Simulation summary

Cs₇AgSn₈I₈O₄₈ (#143) | r²SCANh | calculated band gap: 3.51 eV
zinc beryllium oxide ZnBeO₂ (#122) | r2SCAN | calculated least direct gap: 3.34 eV
CoPt₂Zn intermetallic (#123), (212) slab | r2SCAN | surface energy: 1.76 J/m2
lutetium zinc cobalt sulfide LuZn₈Co₁₅S₃₂ (#166) | HSEsol | calculated band gap: 1.50 eV
HfAsN (Cmcm) | r2SCAN | formation energy: -1.22 eV/atom
hafnium zirconium oxide HfZr₃O (#221) | r²SCAN+rVV10 | shear modulus: 75 GPa | Young's modulus: 191 GPa
CuAs₂O₆ (#12) | r2SCAN | bulk modulus: 156 GPa
calcium lead magnesium telluride CaPbMgTe₃ (#156) | r²SCAN+rVV10 | calculated band gap: 1.44 eV
iron iridium boride FeIr₄B₂ (#164) | r2SCAN | formation energy: -0.17 eV/atom
tantalum vanadium carbide Ta₂VC₃ (#12) | r2SCAN | magnetic moment: 0.00 μB/atom
Mg₃InTi₁₂N₁₂S₆ (#162) | r2SCAN | formation energy: -1.59 eV/atom
TiSi5O12 (C2) | r2SCAN | bulk modulus: 31 GPa